With HSE06 hybrid DFT, we obtain for a Cl-for-C substitution complexed with a Ti-for-Si substitution in 4H-carborundum (in its lowest form at each charge) (remark: the spin is unsure; not checked against measurements) a (2+/+) level relative to the valence band maximum of 2.17 eV, a dε(+2/+1)/dP, referenced to the VBM of 9 meV/GPa and a pressure coefficient of the (+2/+1) transition level relative to the conduction band, as depth below the CBM of -6 meV/GPa. Calculations on a C-for-O substitution complexed with a Si-for-Hf substitution in monoclinic hafnium(IV) oxide (P21/c, #14) (on the O site with 4 Hf neighbours at a mean 2.20 Å, net spin 0 μB at charge +2 and 1 μB at charge +1, in a metastable form at charge +2) with DD-r²SCAN (remark: it has rearranged away from the named sites; one charge is never the lowest (negative U)) yield a (2+/+) level relative to the valence band maximum of 2.71 eV and a (2+/+) level's depth below the conduction band minimum of 3.87 eV. Calculations on a Ca-for-Al substitution complexed with a Si-for-Al substitution in α-aluminum(III) oxide (in its lowest form at each charge) with DD-r²SCAN (remark: not checked against measurements) yield a (+/0) level relative to the valence band maximum of 1.65 eV, a dε(+1/0)/dP, referenced to the VBM of -4 meV/GPa and a pressure coefficient of the (+1/0) transition level relative to the conduction band, as depth below the CBM of 54 meV/GPa.